{"compound": "(001)-oriented monoclinic HfO2 after surface hydroxylation (7.6 × 10¹⁴ OH/cm² in bridging sites)", "system": "Si atom (in Cl5Si2; bonded to 3 Cl and Si) of the adsorbed product of the step O-H* + Si2Cl6 → O-Si(SiCl3)Cl2* + HCl (SiCl3 = trichlorosilyl), areal coverage of 0.95 per square nanometer", "method": "r²SCAN on r²SCAN+rVV10 geometries", "remark": "the product may have lower forms", "Bader charge of Si (ground state) [e]": 1.77, "Bader charge of Si (with the core hole, counting its charge) [e]": 1.32, "adsorbate's gain of Bader electrons with the core hole (which overstates the charge transfer)": 0.18}
{"compound": "rhombohedral perovskite LaAlO3", "system": "Mg_Al-Si_Al complex, charge 0, atom: Si with 6 O at 1.75 to 1.83 Å, part of the defect", "method": "r²SCAN", "Bader charge of Si (ground state) [e]": 3.22}
{"compound": "HfSiO4", "space_group": "I41/amd", "system": "vacancy of O next to interstitial H, charge -1", "method": "r²SCAN", "remark": "the vacancy's electrons may be shared out unevenly", "Bader charge of Si (one atom 1.8 Å from the defect's centre) [e]": 1.94, "Bader charge of Hf (one atom 1.8 Å from the defect's centre) [e]": 2.50, "Bader charge of Hf (one atom 2.1 Å from the defect's centre) [e]": 2.65, "Bader charge of O (mean over 2 atoms 2.3 Å from the defect's centre) [e]": -1.48, "Bader charge of O (one atom 2.6 Å from the defect's centre) [e]": -1.47, "Bader charge of O (one atom 2.7 Å from the defect's centre) [e]": -1.48}
{"compound": "RhSi", "space_group": "P213", "system": "B20 structure", "method": "r²SCAN", "Bader charge of Si (on the site beside 7 Rh and 6 Si) [e]": 0.86, "Bader charge of Rh (on the site beside 7 Si and 6 Rh) [e]": -0.86}
{"compound": "bare Ge(100), with buckled dimers (p(2×2))", "system": "Si atom (bonded to 3 H and N; one of 3 alike) of intact adsorbed trisilylamine, coverage 0.78 per nm²", "method": "r²SCAN on r²SCAN+rVV10 geometries", "remark": "at best metastable, as a reacted form is lower", "Bader charge of Si (ground state) [e]": 2.71, "Bader charge of Si (with the core hole, counting its charge) [e]": 1.91, "adsorbate's gain of Bader electrons with the core hole (which overstates the charge transfer)": 0.27, "range of the initial-state Si 2p3/2 shifts over the like atoms (highest less lowest) [eV]": 0.09}
{"compound": "bare (100)-oriented silicon surface with asymmetric dimers in a primitive (2×2) pattern", "system": "surface Si atom (bonded to 3 Si, and to N of the adsorbate; 0.2 Å below the adsorbate-free surface's top heavy atom) beside reacted SiH2(NEt2)2 (split into C4H12NSi (on Si) and C4H10N (on Si)), areal coverage of 0.42 per square nanometer", "method": "r²SCAN on r²SCAN+rVV10 geometries", "remark": "other products may be lower", "Bader charge of Si (ground state) [e]": 0.95, "Bader charge of Si (with the core hole, counting its charge) [e]": -0.14}
{"compound": "(0001) face of hexagonal-phase La2O3 after hydroxylation, with OH at an areal density of 10.0 nm⁻²", "system": "Si atom (in Cl5Si2; bonded to 2 Cl and Si, and to O of the surface) of the adsorbed product of the step O-H* + Si2Cl6 → O-Si(SiCl3)Cl2* + HCl (SiCl3 = trichlorosilyl), areal coverage of 0.83 per square nanometer", "method": "r²SCAN on r²SCAN+rVV10 geometries", "remark": "one of several forms of this termination; the surface is metastable, as it has a lower form; the product may have lower forms", "Bader charge of Si (ground state) [e]": 2.09}
{"compound": "4H-SiC", "system": "Cl_C-Ga_Si complex, 4H polytype, charge 0, on the Si site with 4 C at 1.89 to 1.90 Å and the C site with 4 Si at 1.88 to 1.90 Å, atom: Si with 3 C at 1.85 Å and 3 Si at 2.48 to 2.50 Å, 2.6 Å from the defect", "method": "r²SCAN", "Bader charge of Si (ground state) [e]": 2.00, "change in the Bader charge of Si (from the perfect crystal) [e]": -0.77}
{"compound": "bare C54-TiSi2(001)", "system": "surface Si atom (bonded to 2 Si and 3 Ti, and to C of the adsorbate; level with the adsorbate-free surface's top heavy atom) beside intact adsorbed COS, coverage 0.64 per nm²", "method": "r²SCAN on r²SCAN+rVV10 geometries", "remark": "the thin slab distorts; the surface is metastable, as it has a lower form; partly dissociated, with a bond stretched by over 18%", "Bader charge of Si (ground state) [e]": 0.29, "Bader charge of Si (with the core hole, counting its charge) [e]": -0.40}
{"compound": "Si0.5Ge0.5(100) passivated with OH on the Si end and H on the Ge end of every dimer, switching sides from one dimer to the next in the row", "system": "surface Si atom (bonded to 2 Si and Ge, and to O of the adsorbate; 2.8 Å below the adsorbate-free surface's top heavy atom) beside reacted RuO4 (split into O2Ru (on Ge and Si), O (on Si) and O (on Ge and Si)), areal coverage of 0.82 per square nanometer", "method": "r²SCAN on r²SCAN+rVV10 geometries", "remark": "one random arrangement of the alloy; other products may be lower", "Bader charge of Si (ground state) [e]": 0.74, "Bader charge of Si (with the core hole, counting its charge) [e]": -0.11}
{"compound": "beta-Si3N4", "space_group": "P63/m", "system": "interstitial Ir, charge -3, atom: Si with 4 N at 1.81 to 1.91 Å and 1 Ir at 2.40 Å, 2.4 Å from the defect", "method": "r²SCAN", "Bader charge of Si (ground state) [e]": 2.83, "change in the Bader charge of Si (from the perfect crystal) [e]": -0.25}
{"compound": "bare CoSi2(111), ending in a Si-Co-Si trilayer", "system": "surface Si atom (bonded to 3 Co and 3 Si, and to N of the adsorbate; 0.1 Å below the adsorbate-free surface's top heavy atom) beside intact adsorbed benzotriazole, coverage 0.91 per nm²", "method": "r²SCAN on r²SCAN+rVV10 geometries", "Bader charge of Si (ground state) [e]": 0.96, "Bader charge of Si (with the core hole, counting its charge) [e]": 0.09}